[DFT-r2SCAN] tetragonal SrNiGa6 (P4/mmm): r2SCAN resistivity of a square wire of width 8 nm at 300 K = 25.3 μΩ·cm
[DFT-r2SCAN] cubic Lu3ScO6 (Ia-3): formation energy = -3.9 eV/atom
[DFT-r2SCAN] hexagonal Sc2AlN (P6_3/mmc): density = 3.37 g/cm^3, E_hull (compound itself excluded from the hull) = 118 meV/atom, E_coh = 5.35 eV/atom, DOS at E_F = 0.54 per eV per atom
[r2SCAN+U] BaCu2O4 (Cmmm), temperature: 300: r²SCAN+U Boltzmann transport lattice thermal conductivity κ_lat along [001] at 300 K = 2.96 W/m-K
[DFT-r2SCAN] rhombohedral NaAgIn2Se4 (R-3m): shear modulus μ = 22 GPa, tensile modulus = 58 GPa
[DFT-r2SCAN] monoclinic BeAs2(10-1) slab (C2/c): E_surf = 0.8 J m-2
[DFT-r2SCAN] orthorhombic Hf3ZnN (Cmcm): bulk elastic modulus = 162 GPa
[Boltzmann equation in r2SCAN+U] tetragonal CoMn2O3 (P4_2/mmc), temperature: 300 (remark: without scattering by spins): mean phonon thermal conductivity κ_ph at 300 K calculated using r2SCAN with a Hubbard U correction = 6.87 W/m-K, r2SCAN+U BTE phonon thermal conductivity κ_ph in the direction of poorest heat conduction at 300 K = 6.31 W/m-K, ratio of κ_ph along the most conductive direction to that along the least conductive (300 K, Boltzmann equation, r²SCAN+U) = 1.26
[DFT-r2SCAN] monoclinic K8Al2O7 (P2_1/c): magnetization M = 0.0 μB/atom
[HSE06, of the electrons alone, at long wavelengths] orthorhombic Ti2PoO6 (Pnma): n = 2.453, birefringence = 0.051
[r2SCAN+U+rVV10] Co3Si2O5Cl4 (P31m) (remark: the magnetic order is undecided): largest local moment = 2.58 μ_B, saturation magnetisation μ_0M_s = 0.51 T, E(lowest non-FM order) − E(FM) = 0.0 meV per magnetic atom
[DFT-r2SCAN] tetragonal Sn13O24 (P4_2/m): theoretical energy gap = 0.4 eV
[DFT-HSE06] rhombohedral Bi2CoFeO6 (R3): largest local moment = 3.93 μ_B, saturation magnetisation μ_0M_s = 0.00 T, E(lowest non-FM order) − E(FM) = -10 meV per magnetic atom
[r2SCAN+U] orthorhombic WReO4 (P2_12_12): average volume per atom = 11 A^3/atom
[DFT-r2SCAN] Ca2MgPd2 (Immm): density = 4.65 g/cm^3, E_hull (compound itself excluded from the hull) = -13 meV/atom, E_coh = 3.47 eV/atom, DOS at E_F = 0.41 per eV per atom
[DFT-PBEsol] hexagonal Ti2NbCN2 (P6_3mc): bulk elastic modulus = 304 GPa
[DFT-r2SCAN] Ca5V3O13 (P63/m): average volume per atom = 14 A^3/atom
[r2SCAN+rVV10] Th3P4-type Th3As4: formation energy = -1.6 eV/atom
[DFT-r2SCAN] hexagonal BaGa2O4 (P6_3): average volume per atom = 16 A^3/atom
[G0W0 with the Bethe-Salpeter equation (from r2SCAN)] orthorhombic BaPdP2O7 (Pnma): theoretical optical band gap (G0W0-BSE) = 1.82 eV, lowest direct exciton energy (G0W0+BSE) = 1.84 eV, theoretical exciton binding energy E_b accounted for in the optical band gap = 2.26 eV
[r2SCAN+rVV10] rhombohedral AlGe8As (R3m): formation energy = -0.1 eV/atom
[DFT-r2SCAN] monoclinic Pd19Pt2Au6O30 (C2/m): average volume per atom = 13 A^3/atom
[DFT-r2SCAN] ZrTi4C5 (I4/m): shear modulus μ = 180 GPa, tensile modulus = 435 GPa
[r2SCAN with the gap of HSE06, with independent particles] LuBiCl6 (R3): film k at 193 nm = 1.14, real part of the film's complex refractive index at 193 nm = 2.21
[r2SCAN+rVV10] trigonal Bi2In2Se5 (P-3m1): shear modulus μ = 19 GPa, tensile modulus = 50 GPa
[Boltzmann transport with scattering in proportion to the density of states (r2SCAN's bands fitted to HSE06's, with spin-orbit coupling)] monoclinic Au3InO6 (C2/m), temperature: 900, bands: hse06, doping: 19: thermoelectric power for 10¹⁹ electrons/cm³ at 900 K in the DOS scattering model = -484 μV K⁻¹, thermoelectric power for 10¹⁹ holes/cm³ at 900 K in the DOS scattering model = 538 μV K⁻¹
[DFT-r2SCAN] monoclinic InSi4P(111) slab (C2) (remark: may be polar): E_surf = 0.8 J m-2
[full matrix elements in PBEsol, on HSE06's bands] orthorhombic GeS (Pnma): μ_p (full-matrix-element calculation) = 16 cm²/(V s)
[DFT-r2SCAN] DyGaSn (Cmcm), (010) surface: E_surf = 0.6 J m-2
[r2SCAN+rVV10 with the gap of HSE06, with independent particles] tetragonal Ag4Hg3ZnAu4O16 (P-4): film k at 633 nm = 0.19, real part of the film's complex refractive index at 633 nm = 3.22
[G₀W₀@r2SCAN, with spin-orbit coupling where it matters, averaged at 300 K, over all directions] tetragonal HfO2: direction-averaged hole mass from G0W0 = 1.82 m_e
[r2SCAN+rVV10] orthorhombic Rb2AuAs (Cmcm) (remark: without LO-TO splitting): highest optical phonon frequency at Γ = 209 cm-1